Simulation summary

single Ag adatom on a freestanding 1T-HfS$_{2}$ monolayer was studied in HSE06 (remark: depends on the cell's size; not checked against measurements), where its binding energy of the free neutral atom to the sheet (positive if bound) equals 0.92 eV.
a Si dangling bond backed by two O and one Si near the SiO$_{2}$/Si(111) interface (1.4 Å into the amorphous SiO2 from interface 1, total charge -1, reaction: Si-H + H in a bond of the channel → bare Si + H2) was studied in HSE06 (remark: one path at one site in one model; the bonds that change differ from those named; a lower spin state wasn't relaxed; this method missed its lab check), where its activation barrier in the forward direction equals 1.73 eV, its energy of the transition state relative to the final state equals 0.33 eV and its reaction energy ΔE$_{r}$ (E$_{FS}$ − E$_{IS}$) equals 1.39 eV.
Within DD-r2SCAN, Sr on La's site next to interstitial H in rhombohedral LaAlO3 in R-3c (in its lowest form at each charge) (remark: rough, as the host's stress is far from linear; depends on the cell's size; not checked against measurements) is found to have a lowest eigenvalue of the elastic dipole tensor in charge state 0 (positive for lattice expansion) of -5.3 eV, an intermediate principal elastic dipole component, charge 0 (sign convention: positive = expansive) of 2.4 eV and a maximum eigenvalue of the elastic dipole tensor P$_{ij}$ for q = 0 (positive = expansive) of 14.9 eV.
The point defect Tc$_{\mathrm{Zr}}$ in monoclinic zirconium(IV) oxide in P2$_{1}$/c, #14 (charge +2, spin 1/2, about C1 symmetry, nucleus: O with 1 Tc at 1.97 Å and 3 Zr at 2.23 to 2.38 Å, 1.97 Å from the atom with the most spin) was studied in HSE06, where its a$_{iso}$(¹⁷O) equals -0.88 MHz, its axial component of the ¹⁷O hyperfine tensor, (A∥ − A$_{iso}$)/2 equals -6.65 MHz, its oxygen-17 quadrupole coupling constant (QCC) equals -5.06 MHz, its asymmetry parameter of the electric-field-gradient (EFG) tensor equals 0.56, its integrated spin magnetization in the atom's Voronoi volume equals 0.023 electrons and its spin-up minus spin-down p occupation in the atom's PAW sphere equals 0.010 electrons.
Within r²SCAN, W on Ga's site near the interface of amorphous Al2O3 on β-Ga2O3(-201) (7.0 Å into the β-Ga2O3 from interface 1) (remark: one site in one model; shallow levels aren't counted) is found to have a ground-state charge q at the p-type limit (E$_{F}$ = VBM) of β-Ga$_{2}$O$_{3}$ of 3 e and an equilibrium charge state for E$_{F}$ at E$_{C}$ of β-Ga$_{2}$O$_{3}$ of 1 e.
Within rev-vdW-DF2, Co(NO) adsorbed on Al/Co-terminated CoAl(110) precovered with 11.0 O per nm² (0.91 nm² cell) (remark: this method missed its lab check on clean surfaces; it binds differently on the clean surface) is found to have an E$_{ads}$ − E$_{ads}$(clean surface), positive if weaker of 0.10 eV.
Within harmonic transition-state theory on rev-vdW-DF2, the reaction SiI2N(C(CH3)(NCH(CH3)2))(CH(CH3)2)* → SiIN(C(CH3)(NCH(CH3)2))(CH(CH3)2)* + I* on Co/Si-terminated CoSi2(110) (remark: this method missed its lab check on barriers; the saddle has no imaginary mode on a rigid slab) is found to have a log₁₀ of the forward rate constant k$_{f}$ (s⁻¹) at 200 °C of 11.0, a log₁₀ of the forward rate constant k$_{f}$ (s⁻¹) at 300 °C of 11.3, a log₁₀ of the forward rate constant k$_{f}$ (s⁻¹) at 400 °C of 11.5 and a log10(k$_{rev}$/s⁻¹) at 300 °C, per site at unit coverages of 8.7.
F$_{\mathrm{N}}$-Ca$_{\mathrm{Ga}}$ in wurtzite gallium mononitride in P6$_{3}$mc, #186 (in its lowest form at each charge) was studied in HSE06 (remark: not checked against measurements), where its Fermi level above E$_{V}$ at which the stable charge state changes between +1 and -1, for a hydrostatic volume change of -1.5% equals 3.137 eV, its ε(+1/-1) − E$_{VBM}$ at -2% biaxial (001) strain equals 2.930 eV, its Fermi level above E$_{V}$ at which the stable charge state changes between +1 and -1, for the lowest-energy defect orientation at -1% strain under uniaxial stress along [100] equals 3.046 eV and its Fermi level above E$_{V}$ at which the stable charge state changes between +1 and -1, for the lowest-energy defect orientation at +1% strain under uniaxial stress along [100] equals 3.108 eV.
A Zn atom (bonded to 4 O at 1.95 to 2.05 Å) in amorphous ternary oxide containing gallium and zinc in a mole ratio of 1 to 2 (defect-free, quenched sample 4) was studied in r²SCAN (remark: such values missed their lab check; a learned potential made the glass), where its ⁶⁷Zn quadrupolar coupling constant C_Q equals 25.0 MHz and its EFG tensor asymmetry equals 0.15.
Y$_{\mathrm{Hf}}$-W$_{\mathrm{Hf}}$ in ordered Hf$_{0.5}$Zr$_{0.5}$O$_{2}$ in Pc, #7 (polar orthorhombic phase, Hf and Zr in alternate (001) planes, charge -1, spin 1, about C1 symmetry, nucleus: O with 1 W at 2.04 Å, 1 Hf at 2.13 Å and 1 Zr at 2.15 Å, 2.04 Å from the atom with the most spin) was studied in DD-PBE0 on HSE06 geometries, where its a$_{iso}$(¹⁷O) equals 2.00 MHz, its axial component of the ¹⁷O hyperfine tensor, (A∥ − A$_{iso}$)/2 equals 2.37 MHz, its oxygen-17 quadrupole coupling constant (QCC) equals 2.73 MHz and its integrated spin magnetization in the atom's Voronoi volume equals 0.080 electrons.
Va$_{\mathrm{Al}}$-Ga$_{\mathrm{Al}}$ in w-aluminium nitride (charge -2, spin 1/2, about Cs symmetry, nucleus: N with 3 Al at 1.79 to 1.80 Å, 3.49 Å from the atom with the most spin) was studied in HSE06 (remark: rough, as it's sensitive to the k-mesh), where its isotropic hyperfine parameter A$_{iso}$ of ¹⁴N equals 1.13 MHz and its ¹⁴N dipolar HFCC A$_{dip}$ (A∥ = A$_{iso}$ + 2A_dip) equals 1.18 MHz.
Within r2SCAN+rVV10, the ligand transfer F* + Zn(C2H5)2 → C2H5* + ZnF(C2H5), which hands C2H5 to a top Al atom (originally bonded to 2 O and 2 F) on fluorinated (0001)-oriented alpha-phase Al$_{2}$O$_{3}$, fluorine areal density 10.2×10¹⁴ cm⁻² (1.37 nm² cell) (remark: the starting site has a lower form) is found to have a r(C–Al) for the newly formed bond, product of 1.92 Å.
Within r2SCAN ΔSCF, an O atom (neighbours Ga at 1.89 Å (which has 4 O), In at 2.21 Å (4 O), In at 2.30 Å (6 O), In at 2.35 Å (4 O); 2.48 Å from the defect) at an O vacancy holding two H (charge 0; as two H on metals; the missing O was bonded to 1 In and 2 Ga; nearest metals Ga at 2.0 Å, In at 2.1 Å, Ga at 2.5 Å, In at 3.0 Å and Ga at 3.4 Å) in amorphous phase of In-Ga-Zn-O with 2:3:1 cation stoichiometry (remark: not checked against measurements; a learned potential made the glass) is found to have an oxygen 1s core-level binding energy minus its mean value in the film without defects of 0.02 eV.
Within RPBE//rev-vdW-DF2, SiH$_{3}$N(CH$_{3}$)$_{2}$ on Si-terminated C54 TiSi$_{2}$(111) with preadsorbed N(CH$_{3}$)$_{2}$ (3.7 nm⁻²) (1.36 nm² cell) (remark: the same calculation in rev-vdW-DF2 missed its lab check on clean surfaces; an adsorbed state may be short-lived; it may split as it lands) is found to have a chemisorption or physisorption energy (negative if bound) of 0.26 eV.
Within ωB97M-V//r2SCAN+rVV10, the reaction Ba(OCH3)* + F* + CH3OH(g) → Ba(OCH3)2* + HF(g) at a top Ba atom (originally bonded to 7 F) on BaF2(111) (1.48 nm² cell) (remark: not checked against measurements) is found to have a reaction energy of the ligand's uptake of 0.88 eV.
Within RPBE//rev-vdW-DF2, the surface reaction HCOOH(ads) → HCOO(ads) + H(ads) on Ir(111) precovered with 1.2 ethylcyclopentadienyl groups per nm² (1.61 nm² cell) (remark: the reactant is unbound in this method, so this means little) is found to have an energy barrier for the surface reaction from the adsorbed initial state of 0.19 eV.
Within r2SCAN+rVV10, a Ge dangling bond (backed by three Si) near the interface of SiO2 on relaxed Si0.75Ge0.25(001) (0.5 Å into the Si0.75Ge0.25 from interface 2, total charge 0, reaction: Ge• + HF → Ge-F + H) (remark: one path at one site in one model; the released atom ends up bonded, not free; not checked against measurements) is found to have an activation barrier in the forward direction of 1.26 eV.
Within PBE0-D3(BJ)/SMD//B3LYP-D4, the aqueous oxidation of the Si-Si bond of Si(OSiH3)(SiH3)(OH)-SiH3 (a cluster model of silicon with oxygen) by peracetic acid (3 further explicit waters, etchant at 1 mol/L, an alternative to the lowest path found, multistep oxidation) (remark: this method missed its lab check) is found to have a Gibbs free energy barrier at 25 °C (largest rise from the reactants or any preceding minimum) of 72.5 kJ/mol.
Within ωB97M-V/SMD//B3LYP-D4, the first intermediate of Si–Ge bond scission in SiF$_{3}$-Ge(SiH$_{3}$)$_{3}$ (SiGe cluster model) by aqueous HF$_{2}$⁻ (3 further explicit waters, etchant at 1 mol/L, associative path; at this point: adduct) is found to have a Si-Ge Wiberg bond order (bond to the leaving group) of 0.85, an IAO charge on the central Si atom of 1.75 e and an intrinsic atomic orbital (IAO) charge of the departing germanium of -0.39 e.
Within HSE06 ΔSCF on r2SCAN+rVV10 geometries, a Cl atom (in Cl3Hf; bonded to Hf; Cl-Hf 2.30 Å; one of 2 alike) of the adsorbed product of the step HfCl4 → HfCl3* + Cl* on bare α-quartz SiO2(0001), closed by siloxane bridges (coverage 0.70 per nm²) (remark: not checked against measurements; the product may have lower forms) is found to have a Cl 2p3/2 binding energy shift relative to Cl bonded to Hf in gas-phase HfCl$_{4}$ of -1.57 eV.
Be-doped Ge (Fd-3m, 3.4×10²⁰ cm⁻³, 0.781 at.% substitutional Be) (periodic array of neutral dopants, at the undoped r2SCAN lattice, no spin-orbit coupling, conduction band edge taken at L) was studied in LAK on r2SCAN geometries (remark: the same calculation in HSE06 missed its lab check), where its increase in the optical gap ΔE$_{g}$,opt (undoped host, rigid bands, equal hole density) equals 0.589 eV, its m$_{opt}$ (pristine host, rigid-band model, equal hole density) equals 0.296 m₀ and its unscreened free-carrier plasma energy from rigid emptying of the undoped host's valence bands to the same hole concentration equals 1.78 eV.
Within ωB97M-V/SMD//B3LYP-D4, the first saddle point for OH⁻-driven Si-Ge bond cleavage in SiH$_{3}$-GeH$_{3}$, a cluster model for SiGe, with the N(CH$_{3}$)$_{4}$⁺ cation, in aqueous solution (3 further explicit waters, etchant at 1 mol/L, its parts already together, associative path; at this point: Si-O forms) is found to have a Si-Ge Wiberg bond order (bond to the leaving group) of 0.99, an IAO charge on the central Si atom of 0.47 e, an intrinsic atomic orbital (IAO) charge of the departing germanium of 0.20 e and a Wiberg bond order of the Si–O bond being formed of 0.15.
An In atom (bonded to 5 O; 3.62 Å from the defect) at an O vacancy holding one H (charge +1; as H on metal; the missing O was bonded to 2 In and 2 Zn; nearest metals Zn at 1.9 Å, Zn at 2.0 Å, In at 2.2 Å, In at 2.4 Å and Ga at 3.3 Å) in amorphous phase of In-Ga-Zn-O with 5:1:3 cation stoichiometry was studied in r²SCAN (remark: not checked against measurements; a learned potential made the glass; without the cell's charged background, about 0.2 eV higher per unit of positive charge; with the core hole its sign may differ), where its initial-state ΔBE(In 1s) vs. the In mean in the defect-free film equals -0.20 eV and its initial-state In 1s core-level shift (CLS) from the same atom's binding energy in the pristine structure equals -0.01 eV.
the reaction Pt(CH2CHCH2)2* → Pt(CH2CHCH2)* + CH2CHCH2* on Si-terminated PtSi(011) (axes b < a < c) precovered with 15.8 Si per nm² (1.58 nm² cell) was studied in r2SCAN+rVV10//rev-vdW-DF2 (remark: the same calculation in rev-vdW-DF2 missed its lab check on clean surfaces' barriers; the barrier may be far too high, as the path may not begin at the reactant's lowest pose; the surface itself rearranges; the search may have missed a lower arrangement of the layer), where its transition-state energy referenced to the vapour-phase reactant equals -2.39 eV.
The ligand transfer F* + AlCl(CH3)2 → CH3* + AlFCl(CH3), which hands CH3 to a top Al atom (originally bonded to 6 F; already with 1 CH3 in place of as many F) on 6-fold site of α-AlF$_{3}$(01$\bar{1}$2) (1.92 nm² cell) was studied in r2SCAN+rVV10, where its net Bader charge on the reacting F atom at the saddle point equals -0.91 e and its net Bader charge on the reacting C atom at the saddle point equals -0.70 e.
a Zn adatom on Al(100) was studied in PBEsol (remark: the same calculation in r2SCAN+rVV10 missed its lab check on metal adatoms), where its E$_{b}$ of the adatom relative to the free atom (negative = bound) equals -1.432 eV.
Within HISS, a regular Ga-O bond near the interface of Al2O3 on GaN(0001) (0.1 Å into the amorphous Al2O3 from interface 1, the Ga face, (0001), of GaN against Al2O3, total charge 0, reaction: among the atoms of Ga-O + HF, a step that breaks Ga-O, Al-F, O-H and Al-F and forms Ga-F, O-H, O-Al and O-Al) (remark: one path at one site in one model; a more direct path may be much lower; not checked against measurements) is found to have an activation barrier in the forward direction of 2.14 eV and an energy of the transition state relative to the final state of 0.86 eV.
Within harmonic transition-state theory on r2SCAN+rVV10//rev-vdW-DF2, the decomposition of surface-bound CHCHCH to surface-bound C$_{2}$H$_{2}$ and CH on aluminum-terminated Ni$_{2}$Al$_{3}$(10$\bar{1}$1) (remark: the same calculation in rev-vdW-DF2 missed its lab check on barriers; a much lower path may exist) is found to have a log₁₀ of the forward rate constant k$_{f}$ (s⁻¹) at 200 °C of -2.5, a log₁₀ of the forward rate constant k$_{f}$ (s⁻¹) at 300 °C of 0.2, a log₁₀ of the forward rate constant k$_{f}$ (s⁻¹) at 400 °C of 2.1 and a log10(k$_{rev}$/s⁻¹) at 300 °C, per site at unit coverages of -7.8.
An ordered monolayer of the sulfonic acid C4H10O3S (R-SO3H → RSO3* + ½ H2, R = butyl) on bare Ni(111) (3.85 molecules per nm², 1 per cell) was studied in BEEF-vdW on rev-vdW-DF2 geometries (remark: not checked against measurements; uncertain by about 0.2 μB), where its m$_{spin}$(coated FM slab) − m$_{spin}$(uncoated FM slab) equals 0.2 μB per molecule.
Within HSE06 on r2SCAN geometries, an O atom (bonded to 1 Ga and 2 Zn at 1.79 to 1.94 Å) in amorphous phase of In-Ga-Zn-O with 1:3:6 cation stoichiometry (defect-free, quenched sample 6) (remark: such values missed their lab check; a learned potential made the glass) is found to have a ¹⁷O quadrupole coupling constant (C_Q) of -4.35 MHz.
the O-for-As substitution at a threefold As bonded to three Ga, close to the HfO$_{2}$-on-GaAs(110) interface (1.1 Å into the GaAs from interface 2, the lower (110) face of GaAs against HfO2) was studied in TASK (remark: one site in one model; a metastable level in HSE06; the defect moves or rebonds away from this site; includes a wider rearrangement of the stack; the carrier is trapped on other atoms nearby; the same calculation in HSE06 missed its lab check), where its E$_{t}$ − E$_{v}$ (-1/-2), GaAs equals 0.12 eV.
the reaction Mo(acac)3* → Mo(CH$_{3}$C(O)CC(CH$_{3}$)O)(acac)2* + H* on Mo(110) precovered with 3.4 C$_{2}$H$_{5}$ per nm² (1.75 nm² cell, acac: acetylacetonate) was studied in harmonic transition-state theory on RPBE//rev-vdW-DF2 (remark: may be too fast, as any rise to the separated fragments isn't counted), where its log10(s$_{r}$) at 300 °C, with s$_{r}$ the reactive sticking coefficient without blocking by the layer equals -30.9.